Within r2SCAN, Ac₄Be₃O₉ (actinium beryllium oxide) (R32) is found to have a bulk modulus of 129 GPa.
Within r²SCAN+rVV10, NH₄Tl₃Ge₄Cl₁₂ (P1) is found to have a ΔE_f of -1.0 eV per atom.